Computed values

amorphous Sb₅₃Se₃₄Ge₁₃
functional: r2SCAN+rVV10
remark: a learned potential made the glass
ρ: 5.548 g/cc
elastic modulus: 27.7 GPa
average atomic coordination: 2.92
average bond distance: 2.713 angstrom
per-atom formation energy: -0.0289 eV atom⁻¹

amorphous Al₂O₃–B₂O₃–SiO₂ (57.8 mol% Al₂O₃, 14.7 mol% B₂O₃, 27.6 mol% SiO₂)
functional: r2SCAN with HSE06's shift
remark: a learned potential made the glass
calculated Tauc gap energy ET: 6.12 eV
n(633 nm): 1.604